Simulation summary

At the PBE0-D3(BJ) on r2SCAN+rVV10 geometries level, the reaction Si-O + HBr → Si-Br + H-O of one molecule with one Si-O bond in SiOCN (amorphous, 11 at% H, model formula Si40O40N18C10H14) (at one 1.64 Å bond picked as typical, with the attacked Si bonded to 2 O and 2 C, and the leaving O to 2 Si at an angle of 120° to the bond) (remark: the glass is a bond-switching model; a higher saddle may lie on the way) shows a calculated gap of the cell at Γ (at the transition state) of 5.85 eV. At the r2SCAN+rVV10 level, the reaction Si-CH3 + HBr → Si-Br + CH4 of one molecule with one Si-CH3 bond in hydrogenated a-SiC containing 42 atom % H (Si40C44H60 supercell) (at one 1.89 Å bond picked as typical, with the attacked Si bonded to 4 C, and the leaving C to 3 H and 1 Si at angles of 111°, 111° and 112° to the bond) (remark: the glass is a bond-switching model) shows a calculated gap of the cell at Γ (before the molecule comes) of 3.24 eV, a calculated gap of the cell at Γ (with the molecule beside it, before it reacts) of 3.26 eV, a calculated gap of the cell at Γ (at the transition state) of 3.21 eV and a calculated gap of the cell at Γ (in the product) of 3.23 eV.